Calculated properties

Q: What does optB88-vdW give for a substitutional nitrogen impurity at the oxygen site in hexagonal GeO$_2$ (5.56% N)?
A: The total spin moment per cell is 1 μB and the largest atomic spin magnetic moment is 0.776 μB.

Q: What does PBE+D3(BJ) give for a substitutional antimony impurity at the sulfur site (next to 3 Ga) in rhombohedral InGaS$_2$ (space group R3m, No. 160) (12.5% Sb)?
A: The cell parameter a is 3.823 Å, the unit-cell edge length c is 23.17 Å, the average distance from the dopant site to its 3 nearest neighbors is 2.598 Å and the change in cell volume per atom is 3.402 %.

Q: What does DFT-PBEsol give for a neutral sodium-on-lithium antisite defect in rhombohedral NaLiNb$_2$O$_6$ (space group R3, No. 146) (40-atom cell, from the pure elements)?
A: The formation energy is 0.38 eV.

Q: What does DFT-PBE give for a substitutional magnesium impurity at the indium site in CuAu-ordered InGaP$_2$ (1 in 8) (remark: doubtful)?
A: The substitution energy E$_{sub}$ is 0.08 eV.